{"formula": "Ru2CoDyB2", "sg": "Cmmm", "case": "(0 1 0) surface plane", "xc": "RPBE", "adsorption energy of N by RPBE [eV]": -1.55}
{"formula": "Zn2CuTe3", "sg": "Cmc21", "xc": "PBE", "energy of formation [eV per atom]": -0.28}
{"formula": "Ni5V", "sg": "C2/m", "xc": "r²SCAN", "remark": "the magnetic order is undecided", "largest atomic moment [μB]": 0.56, "magnetisation [T]": 0.32, "size of the spin polarisation at Fermi level [%]": 10, "lead of parallel spins over the best other order [meV per magnetic atom]": 0.0}
{"formula": "rhombohedral LaAlO3", "sg": "R-3c", "xc": "r²SCAN", "density [g/cm³]": 6.51, "energy above competing phases [meV/atom]": -70, "cohesive energy [eV/atom]": 6.83, "expt.": "density 6.532 g/cm³ (perovskite, from unit-cell volume)"}
{"formula": "UO2Br2", "sg": "Cmce", "case": "(1 0 0) surface plane", "xc": "r2SCAN+rVV10", "semilocal ionisation energy [eV]": 8.19, "semilocal electron affinity [eV]": 6.29}
{"formula": "Pt3Lu5", "sg": "P63/mcm", "case": "H interstitial defect (H_i)", "xc": "r²SCAN", "binding energy of one added H atom [eV]": 1.00, "volume that one added H atom takes up [Å³]": -1.6, "change of the cell's net moment with one H atom added [μB]": 0.00}
{"formula": "CuAlSiSe4", "sg": "P222", "case": "(001) surface", "xc": "r2SCAN+rVV10", "semilocal ionisation energy [eV]": 4.97, "semilocal electron affinity [eV]": 3.63}
{"formula": "TiN/HfO2 (2.1 nm)/SiO2 (0.5 nm) gate stack with 3 N in the oxygen plane, 4 Hf in the contact plane and 2 vacancies in the second plane", "xc": "PBE", "work of separation [J/m²]": 5.91}